When a Bi-on-Te substitution (BiTe) in tetradymite-type Sb2SeTe2 (1 out of 14) is calculated with PBE+D3(BJ), the lattice constant a is 4.178 Å, the lattice constant c is 29.41 Å, the mean distance from the doped site to its 3 nearest neighbours is 3.014 Å and the change in volume per atom is -0.023 %. When GeSi2N4 in Pm, monoclinic is calculated with GGA-PBEsol, the lattice constant a is 7.742 Å, the lattice constant b is 2.967 Å, the lattice constant c is 7.771 Å and the β of the conventional cell is 119.7 °. We ran GGA-PBEsol on In2AlP2As in I-4m2, tetragonal and found that its lattice constant a is 4.103 Å and its lattice constant c is 17.41 Å. When a Hg-on-Al substitution (HgAl) (next to 6 Al and 6 Ti) in AlNbTiC in P-6m2, hexagonal (1 out of 8) is calculated with GGA-PBEsol, the lattice constant a is 3.057 Å, the lattice constant c is 13.85 Å, the mean distance from the doped site to its 12 nearest neighbours is 2.978 Å and the change in volume per atom is 0.755 %. We ran GGA-PBE on CoVSi in F-43m, cubic and found that its lattice constant a is 5.418 Å, its density is 5.763 g/cm³, its mean distance to the nearest neighbour is 2.346 Å and its mean distance from V to its 4 nearest neighbours is 2.346 Å. We ran GGA-PBEsol on a Hf-on-Zr substitution (HfZr) (site 2 of 2) in ordered Zr0.5Ti0.5N in C2/m, monoclinic (16.7% Hf doping) and found that its lattice constant a is 5.372 Å, its lattice constant b is 9.336 Å, its lattice constant c is 5.369 Å, its mean distance from the doped site to its 6 nearest neighbours is 2.191 Å and its change in volume per atom is -0.361 %. We ran GGA-PBEsol on an In-on-Tl substitution (InTl) in antiperovskite TlY3C (1 out of 8) and found that its lattice constant a is 4.862 Å, its mean distance from the doped site to its 12 nearest neighbours is 3.438 Å and its change in volume per atom is 0.050 %. When a Bi-on-S substitution (BiS) in wurtzite CdS (1 out of 18) is calculated with GGA-PBEsol, the lattice constant a is 4.139 Å, the lattice constant c is 6.810 Å, the mean distance from the doped site to its 4 nearest neighbours is 2.797 Å and the change in volume per atom is 2.233 %. We ran GGA-PBEsol on SnZn2GeN4 in Pc, monoclinic and found that its lattice constant a is 5.334 Å, its lattice constant b is 6.581 Å, its lattice constant c is 5.629 Å, its density is 6.356 g/cm³, its mean distance to the nearest neighbour is 1.946 Å and its β of the conventional cell is 90.08 °. We ran r²SCAN on Ga6As5Sb in P1 and found that its lattice constant a is 4.065 Å, its lattice constant b is 7.039 Å and its lattice constant c is 10.75 Å. When a Ge-on-Al substitution (GeAl) (site 1 of 2) in Al2In4As5Sb in P1, triclinic (1 out of 4) is calculated with r²SCAN, the lattice constant a is 4.311 Å, the lattice constant b is 7.416 Å, the lattice constant c is 11.29 Å, the mean distance from the doped site to its 4 nearest neighbours is 2.595 Å and the change in volume per atom is 1.219 %. When a Ga-on-Si substitution (GaSi) in SnHf2SiO8 in I-4m2, tetragonal (1 out of 4) is calculated with GGA-PBE, the lattice constant a is 6.760 Å, the lattice constant c is 6.529 Å, the mean distance from the doped site to its 4 nearest neighbours is 1.847 Å and the change in volume per atom is 1.383 %. When a Sb-on-Te substitution (SbTe) in SnGeSeTe in Pmn2_1, orthorhombic (25% Sb doping) is calculated with rev-vdW-DF2, the lattice constant a is 4.138 Å, the lattice constant b is 11.85 Å, the lattice constant c is 4.584 Å, the mean distance from the doped site to its 6 nearest neighbours is 3.095 Å and the change in volume per atom is 0.419 %. We ran r²SCAN on an Au-on-Pt substitution (AuPt) in PtS-type PtO (1 out of 16) and found that its lattice constant a is 3.138 Å, its lattice constant c is 5.322 Å and its change in volume per atom is 1.094 %. We ran r²SCAN on a N-on-O substitution (NO) (next to 2 Ge and 1 Ti) in TiGeO4 in Cmmm, orthorhombic (25% N doping) and found that its lattice constant a is 6.426 Å, its lattice constant b is 6.589 Å, its lattice constant c is 2.932 Å, its mean distance from the doped site to its 3 nearest neighbours is 1.985 Å and its change in volume per atom is 4.224 %. We ran r²SCAN on zinc-blende AgI and found that its lattice constant a is 6.577 Å. Measurements on it find a = 6.473 Å (sphalerite, 298 K).